Nb2WMo2 (space group C2/m) / DFT (PBEsol) / mean atomic volume 16 A^3/atom
ordered CsPbCl<sub>1.5</sub>Br<sub>1.5</sub> (space group Cm, No. 8), +0.8% (100) biaxial strain / DFT (PBEsol) / electron effective mass m* 0.26 m_0
ordered PtSi<sub>0.75</sub>Ge<sub>0.25</sub> (space group Pm, No. 6), (001) in-plane biaxial strain of +3%, no out-of-plane cell relaxation / DFT (PBE) / calculated electronic band gap 0.0 eV
ordered Hg<sub>0.5</sub>Zn<sub>0.5</sub>Te (space group P-4m2, No. 115), +3% (110) biaxial strain / DFT (PBE) / mean atomic volume 34 A^3/atom
V<sub>2</sub>MnCd<sub>2</sub>O<sub>8</sub> (space group Cmce, No. 64) / r2SCAN meta-GGA / magnetic moment 0.4 Bohr magnetons per atom
MgLi<sub>2</sub>Sb (space group P4/mmm, No. 123) / r2SCAN meta-GGA (remark: without LO-TO splitting) / highest optical phonon frequency at Γ 356 cm^-1
monoclinic HfO2 (space group P21/c) / DFT (PBEsol) / calculated electronic band gap 3.9 eV; vs observed: band gap 6.0 eV (monoclinic, approximate)
1T-tin diselenide, -2.25% [1-100] uniaxial strain, lateral dimensions fixed / PBE+D3(BJ) / average nearest-neighbour interatomic distance 2.703 Å / min. Se–1NN distance 2.703 Å / distance from Se to its farthest first-shell neighbor 2.726 Å